Computed values

V_Sb^0 (next to 2 Sn and 2 Zn) in ZnGaSnSb3 in Imm2 (30-atom simulation cell, with respect to the elemental phases) was studied in r2SCAN+SOC (remark: doubtful: it includes the strain energy of another functional's geometry), where its E_f equals 1.21 eV. The (100) surface of BaZrWN4 in P21/m (10.9 Å film) was studied in GGA-PBEsol, where its calculated Eg (direct) equals 1.421 eV. Within BLYP, MgZn5Se6 in P-62m is found to have a calculated band gap of 0.33 eV. Within r2SCAN0, Ni2SnO4 in Fd-3m is found to have a maximum site-projected spin moment of 1.754 μ_B. Within r2SCAN meta-GGA, a Ba2SrReO6(010) slab in C2/m (6.0 Å slab) is found to have an E_vac − EF of 1.99 eV. Nb_Si in SiO2 in P6322 (1 of 12 replaced) was studied in HSE06 hybrid DFT (remark: doubtful: the cell's symmetry or starting geometry may have kept it from a lower structure), where its calculated widest gap in the density of states around EF equals 4.279 eV and its calculated E_LUMO − E_HOMO equals 1.861 eV. As measured, undoped SiO2 (amorphous) has a band gap of 9.3 eV (photoconductivity). Within HSE06 hybrid DFT, Ag_i^0 in Au3Ag2 in P4/m (30-atom cell, Au-rich growth conditions) (remark: doubtful: it includes the strain energy of another functional's geometry) is found to have an E_f of 3.92 eV. Ge_C (3-fold site) in CsC2N5 in C2/c (25% Ge-doped) was studied in HSE06 hybrid DFT, where its calculated widest gap in the density of states around EF equals 3.652 eV and its calculated E_LUMO − E_HOMO equals 3.652 eV. Within GGA-PBEsol, Mg2FeGa3 in Cmcm is found to have a density of states within about 0.4 eV of the Fermi energy of 0.435 states/eV per atom, a spin polarization near the Fermi level of -14.48 %, a GH of 50.31 GPa, a Hill-averaged Young's modulus of 125.8 GPa, a maximum site-projected spin moment of 1.450 μ_B and a Poisson's ratio νH in the Hill approximation of 0.250. PrMnSi in P4/nmm was studied in rev-vdW-DF2+U, where its net magnetic moment μ equals 1.46 μ_B/atom. an Au8Ge(110) slab in I4/mmm (18.5 Å slab) was studied in HSE06 hybrid DFT, where its calculated band gap equals 0.00 eV. Within GGA-PBEsol, V_Si^0 (site 5 of 5) in Ti3Si5C8 in Pm (32-atom simulation cell) (remark: doubtful: the cell, or its vacuum, may be too small for this result) is found to have a calculated widest gap in the density of states around EF of 0.265 eV and a calculated E_LUMO − E_HOMO of 0.245 eV. In_Hg in Cu2HgSiSTe3 in Cm (1 of 4 replaced) was studied in GGA-PBEsol, where its energy of substitution equals 0.12 eV. Within HSE06 hybrid DFT, a neutral Hf vacancy (site 1 of 2) in Hf2CSn in R3m (28-atom cell) is found to have a density of states within about 0.4 eV of the Fermi energy of 0.279 states/eV per atom. Within r2SCAN meta-GGA, In3GaB4As6Sb2 in P1 is found to have an average distance from Ga to its 4 nearest neighbors of 2.526 Å. The (11-20) surface of Sr2AsCl in R-3m (8.9 Å film) was studied in HISS, where its calculated Eg (direct) equals 1.730 eV.